Simulation summary

Within optB88-vdW, Ag₃SbTe₄ in #121 is found to have a ΔHf of 0.02 eV atom⁻¹.
YScIn₆ in #123 was studied in optB88-vdW, where its ΔHf equals -0.32 eV atom⁻¹.
Within OFR2, HfCu4Zn in F-43m is found to have a ΔHf of -0.17 eV atom⁻¹.
Within HSE06, AgRuAu2 in I-4m2 is found to have a ΔHf of 0.34 eV atom⁻¹.
TiTe in #62 was studied in TPSS (remark: doubtful: it includes the strain energy of another functional's geometry), where its ΔHf equals -0.72 eV atom⁻¹.
ordered LaIn₀.₅Ga₀.₅ in #225 was studied in r2SCAN, where its ΔHf equals -0.61 eV atom⁻¹.
CaNi₂Sn₂O₇ in #139 was studied in PBEsol (remark: not the ground state), where its ΔHf equals -1.45 eV atom⁻¹.
Ti₄Ru₃Al in #47 was studied in MS0 (remark: doubtful: it includes the strain energy of another functional's geometry), where its ΔHf equals -0.72 eV atom⁻¹.